Q: What does r²SCAN give for Pd₁₀Mg₅Si₁₆ (#216)?
A: The reflectance at a wavelength of 450 nm is 51 %, the reflectance at a wavelength of 550 nm is 52 %, the reflectance at a wavelength of 633 nm is 50 % and the reflectance at a wavelength of 650 nm is 50 %.

Task: estimate the r²SCAN result for BaAg2In2 (C2/c).
Answer: reflectance at a wavelength of 450 nm 53 %, reflectance at a wavelength of 550 nm 58 %, reflectance at a wavelength of 633 nm 62 % and reflectance at a wavelength of 650 nm 62 %

Task: estimate the r²SCAN result for CoCaC (#14).
Answer: reflectance at a wavelength of 450 nm 44 %, reflectance at a wavelength of 550 nm 44 %, reflectance at a wavelength of 633 nm 44 % and reflectance at a wavelength of 650 nm 43 %

Task: estimate the r²SCAN result for AlVMn₂ (#225).
Answer: reflectance at a wavelength of 450 nm 52 %, reflectance at a wavelength of 550 nm 47 %, reflectance at a wavelength of 633 nm 45 % and reflectance at a wavelength of 650 nm 46 %

Task: estimate the r²SCAN result for Ca₃Si₂N₂ (#11).
Answer: reflectance at a wavelength of 450 nm 30 %, reflectance at a wavelength of 550 nm 30 %, reflectance at a wavelength of 633 nm 27 % and reflectance at a wavelength of 650 nm 26 %

Task: estimate the r²SCAN result for ScPd5Ga2 (I4/mmm).
Answer: reflectance at a wavelength of 450 nm 59 %, reflectance at a wavelength of 550 nm 52 %, reflectance at a wavelength of 633 nm 49 % and reflectance at a wavelength of 650 nm 49 %

Task: estimate the r²SCAN result for AlTi (#51).
Answer: reflectance at a wavelength of 450 nm 50 %, reflectance at a wavelength of 550 nm 51 %, reflectance at a wavelength of 633 nm 51 % and reflectance at a wavelength of 650 nm 51 %

Task: estimate the r²SCAN result for ZnAuPd₂Sc₄ (#166).
Answer: reflectance at a wavelength of 450 nm 25 %, reflectance at a wavelength of 550 nm 35 %, reflectance at a wavelength of 633 nm 51 % and reflectance at a wavelength of 650 nm 53 %

Q: What does r²SCAN give for Au₅Pd₆Mg (#71)?
A: The reflectance at a wavelength of 450 nm is 53 %, the reflectance at a wavelength of 550 nm is 57 %, the reflectance at a wavelength of 633 nm is 61 % and the reflectance at a wavelength of 650 nm is 62 %.

Task: estimate the r²SCAN result for Ir₇La₄Ge₆ (#229).
Answer: reflectance at a wavelength of 450 nm 50 %, reflectance at a wavelength of 550 nm 53 %, reflectance at a wavelength of 633 nm 52 % and reflectance at a wavelength of 650 nm 51 %

Q: What does r²SCAN give for TaWIr6 (P4/mmm)?
A: The reflectance at a wavelength of 450 nm is 64 %, the reflectance at a wavelength of 550 nm is 62 %, the reflectance at a wavelength of 633 nm is 59 % and the reflectance at a wavelength of 650 nm is 59 %.

Q: What does r2SCAN+rVV10 give for Pd2ZrTe3 (P21/m)?
A: The reflectance at a wavelength of 450 nm is 41 %, the reflectance at a wavelength of 550 nm is 36 %, the reflectance at a wavelength of 633 nm is 31 % and the reflectance at a wavelength of 650 nm is 30 %.